θ-Al2O3 (C2/m), vacancy of O, charge +1, spin 1/2, on the O site with 3 Al at a mean 1.83 Å, about Cs symmetry, nucleus: O with 4 Al at 1.77 to 1.99 Å, 1.77 Å from the atom with the most spin
functional: PBEsol on HSE06 geometries
remark: this charge is never the stable one
isotropic ¹⁷O hyperfine coupling a: -14.6 MHz
axial ¹⁷O hyperfine coupling b (A∥ = a + 2b): -2.96 MHz
quadrupole coupling eQVzz/h of ¹⁷O: -1.11 MHz
net spin on the atom (in its Voronoi cell): 0.018 electrons

monoclinic hafnium oxide, complex of substitutional In on the Hf site and a vacancy on the O sublattice, charge 0, spin 1/2, on the O site with 3 Hf at a mean 2.08 Å, about C1 symmetry, nucleus: O with 3 Hf at 2.14 to 2.21 Å and 1 In at 2.19 Å, 2.19 Å from the atom with the most spin
functional: HSE06
remark: this charge is never the stable one
isotropic ¹⁷O hyperfine coupling a: -34.0 MHz
axial ¹⁷O hyperfine coupling b (A∥ = a + 2b): -5.46 MHz
quadrupole coupling eQVzz/h of ¹⁷O: -1.47 MHz
field-gradient asymmetry η: 0.34
net spin on the atom (in its Voronoi cell): 0.040 electrons
net s spin on the atom (in its PAW sphere): 0.004 electrons

α-quartz SiO2 (P3221), vacancy of Si next to interstitial H, charge 0, spin 1/2, about C1 symmetry, nucleus: O with 1 O at 1.33 Å and 1 Si at 1.71 Å, part of the defect, 1.33 Å from the atom with the most spin
functional: r²SCAN on HSE06 geometries
remark: in a test radical the isotropic part was over 25% off the all-electron value
isotropic ¹⁷O hyperfine coupling a: -39.5 MHz
axial ¹⁷O hyperfine coupling b (A∥ = a + 2b): -50.5 MHz

wurtzite zinc oxide (No. 186), complex of substitutional N on the O site and a vacancy on the O sublattice, charge 0, spin 1/2, about Cs symmetry, nucleus: O with 4 Zn at 1.94 to 1.99 Å, 1.94 Å from the atom with the most spin, mean of 2 alike, the higher in isotropic coupling's size of 2 such
functional: DD-PBE0 on HSE06 geometries
remark: this charge is never the stable one
isotropic ¹⁷O hyperfine coupling a: -18.2 MHz
axial ¹⁷O hyperfine coupling b (A∥ = a + 2b): -3.94 MHz
quadrupole coupling eQVzz/h of ¹⁷O: -0.85 MHz
net spin on the atom (in its Voronoi cell): 0.026 electrons

α-quartz germanium dioxide (No. 152), vacancy on the Ge sublattice, charge -1, spin 1/2, about C1 symmetry, nucleus: O with 2 Ge at 1.73 to 1.91 Å, part of the defect, 3.87 Å from the atom with the most spin
functional: DD-PBE0 on HSE06 geometries
remark: this charge is never the stable one
isotropic ¹⁷O hyperfine coupling a: 0.05 MHz
axial ¹⁷O hyperfine coupling b (A∥ = a + 2b): -0.16 MHz
quadrupole coupling eQVzz/h of ¹⁷O: -6.36 MHz
net spin on the atom (in its Voronoi cell): 0.000 electrons

monoclinic ordered Hf$_{0.5}$Zr$_{0.5}$O$_2$ (No. 7), complex of a vacancy on the O sublattice and a vacancy on the O sublattice, polar orthorhombic phase, Hf and Zr in alternate (001) planes, charge +1, spin 1/2, on the O site with 1 Hf and 2 Zr at a mean 2.11 Å and the O site with 2 Hf and 2 Zr at a mean 2.19 Å, about C1 symmetry, nucleus: O with 2 Hf at 2.06 to 2.11 Å and 1 Zr at 2.11 Å, 3.29 Å from the atom with the most spin
functional: r²SCAN on HSE06 geometries
remark: in a test radical the isotropic part was over 25% off the all-electron value
isotropic ¹⁷O hyperfine coupling a: -7.70 MHz
axial ¹⁷O hyperfine coupling b (A∥ = a + 2b): -3.92 MHz

monoclinic IGZO (No. 10), O self-interstitial, Ga and Zn ordered in rows, charge -1, spin 1/2, about Cs symmetry, nucleus: O with 1 Ga at 1.92 Å, 2 Zn at 1.95 to 1.96 Å and 1 O at 2.08 Å, part of the defect and with the most spin
functional: PBEsol on HSE06 geometries
remark: this charge is never the stable one; the state is in doubt
isotropic ¹⁷O hyperfine coupling a: -46.2 MHz
axial ¹⁷O hyperfine coupling b (A∥ = a + 2b): -70.2 MHz
quadrupole coupling eQVzz/h of ¹⁷O: -5.57 MHz
net spin on the atom (in its Voronoi cell): 0.445 electrons

beta-gallium oxide (No. 12), complex of substitutional F on the O site and a vacancy on the Ga sublattice, charge +1, spin 3/2, on the Ga site with 4 O at a mean 1.84 Å and the O site with 3 Ga at a mean 1.91 Å, about Cs symmetry, nucleus: O with 3 Ga at 1.85 to 1.96 Å, 2.53 Å from the atom with the most spin, mean of 2 alike
functional: r²SCAN on HSE06 geometries
remark: the ground state is unsure; in a test radical the isotropic part was over 25% off the all-electron value
isotropic ¹⁷O hyperfine coupling a: -9.73 MHz
axial ¹⁷O hyperfine coupling b (A∥ = a + 2b): -6.68 MHz

beta-Si3N4 (P63/m), Ge on Si's site next to interstitial O, charge -1, spin 1/2, about C1 symmetry, nucleus: O with 1 Si at 1.76 Å, part of the defect and with the most spin
functional: PBEsol on HSE06 geometries
remark: this charge is never the stable one
isotropic ¹⁷O hyperfine coupling a: -26.8 MHz
axial ¹⁷O hyperfine coupling b (A∥ = a + 2b): -103 MHz
quadrupole coupling eQVzz/h of ¹⁷O: -9.82 MHz
net spin on the atom (in its Voronoi cell): 0.657 electrons

tetragonal strontium titanate (No. 140), vacancy on the Ti sublattice, charge -3, spin 1/2, about C1 symmetry, nucleus: O with 2 Ti at 1.88 to 2.05 Å and 2 Sr at 2.58 to 2.60 Å, 2.79 Å from the atom with the most spin
functional: PBEsol on HSE06 geometries
remark: this charge is never the stable one; some of the distortion may be the host's own
isotropic ¹⁷O hyperfine coupling a: -1.66 MHz
axial ¹⁷O hyperfine coupling b (A∥ = a + 2b): -4.13 MHz
quadrupole coupling eQVzz/h of ¹⁷O: -1.19 MHz
net spin on the atom (in its Voronoi cell): 0.023 electrons

monoclinic ZrO2 (P21/c), interstitial H next to interstitial O, charge 0, spin 1/2, about C1 symmetry, nucleus: O with 3 Zr at 2.04 to 2.13 Å, 2.38 Å from the atom with the most spin
functional: DD-PBE0 on HSE06 geometries
remark: this charge is never the stable one
isotropic ¹⁷O hyperfine coupling a: -22.8 MHz
axial ¹⁷O hyperfine coupling b (A∥ = a + 2b): -12.6 MHz
quadrupole coupling eQVzz/h of ¹⁷O: 0.88 MHz
net spin on the atom (in its Voronoi cell): 0.072 electrons

sinoite (disilicon dinitride oxide), complex of a vacancy on the N sublattice and a H interstitial defect, charge +1, spin 1/2, about C1 symmetry, nucleus: O with 2 Si at 1.59 to 1.64 Å, 4.62 Å from the atom with the most spin
functional: r²SCAN on HSE06 geometries
remark: this charge is never the stable one; in a test radical the isotropic part was over 25% off the all-electron value
isotropic ¹⁷O hyperfine coupling a: -18.1 MHz
axial ¹⁷O hyperfine coupling b (A∥ = a + 2b): -6.12 MHz

hexagonal lanthanum oxide (No. 164), vacancy on the O sublattice, charge -2, spin 1, on the O site with 4 La at a mean 2.39 Å, about C3v symmetry, nucleus: O with 6 La at 2.64 to 2.84 Å, 5.19 Å from the atom with the most spin, mean of 3 alike
functional: PBEsol on HSE06 geometries
isotropic ¹⁷O hyperfine coupling a: 1.40 MHz
axial ¹⁷O hyperfine coupling b (A∥ = a + 2b): 0.07 MHz
quadrupole coupling eQVzz/h of ¹⁷O: 0.57 MHz
net spin on the atom (in its Voronoi cell): -0.002 electrons

rutile titanium dioxide, substitutional W on the Ti site, charge +1, spin 1/2, about D2h symmetry, nucleus: O with 3 Ti at 1.94 to 1.99 Å, 3.49 Å from the atom with the most spin, mean of 4 alike
functional: HSE06
isotropic ¹⁷O hyperfine coupling a: -0.34 MHz
axial ¹⁷O hyperfine coupling b (A∥ = a + 2b): -0.20 MHz
quadrupole coupling eQVzz/h of ¹⁷O: 1.66 MHz
field-gradient asymmetry η: 0.87
net spin on the atom (in its Voronoi cell): 0.000 electrons
net p spin on the atom (in its PAW sphere): -0.001 electrons

hafnon (hafnium silicate), substitutional N on the O site, charge +3, spin 1, about C1 symmetry, nucleus: O with 1 Si at 1.63 Å and 2 Hf at 2.10 to 2.26 Å, 2.88 Å from the atom with the most spin
functional: PBEsol on HSE06 geometries
remark: this charge is never the stable one; a lower, rearranged state exists
isotropic ¹⁷O hyperfine coupling a: -1.64 MHz
axial ¹⁷O hyperfine coupling b (A∥ = a + 2b): -1.31 MHz
quadrupole coupling eQVzz/h of ¹⁷O: -2.55 MHz
net spin on the atom (in its Voronoi cell): 0.014 electrons

rutile tin dioxide, complex of substitutional Al on the Sn site and a vacancy on the O sublattice, charge +2, spin 1/2, about Cs symmetry, nucleus: O with 1 Al at 1.91 Å and 2 Sn at 2.12 to 2.13 Å, 2.63 Å from the atom with the most spin, mean of 2 alike
functional: PBEsol on HSE06 geometries
isotropic ¹⁷O hyperfine coupling a: -5.49 MHz
axial ¹⁷O hyperfine coupling b (A∥ = a + 2b): -14.0 MHz
quadrupole coupling eQVzz/h of ¹⁷O: 4.69 MHz
net spin on the atom (in its Voronoi cell): 0.091 electrons